DFT results

1. SiF2 adsorbed on bare Ir(111), coverage 0.98 per nm², intact: r2SCAN+rVV10 shortest bond from adsorbate Si to surface Ir 2.33 Å, largest change in Si-F bond length on adsorption -0.009 Å
2. SiH3SiH2SiH2 adsorbed on Si-terminated IrSi(011) (axes b < a < c): rev-vdW-DF2 (remark: an adsorbate has partly split; some starts fell apart, so it may be short-lived) shortest bond from adsorbate Si to surface Ir 2.33 Å, shortest bond from adsorbate Si to surface Si 2.50 Å, shortest bond from adsorbate H to surface Si 1.69 Å, longest Si-H bond length within the adsorbate 1.68 Å, longest Si-Si bond length within the adsorbate 2.73 Å
3. IrAl(110) slab, Al/Ir-terminated, with adsorbed atomic Si: rev-vdW-DF2 shortest bond from adsorbate Si to surface Ir 2.33 Å, shortest bond from adsorbate Si to surface Al 2.83 Å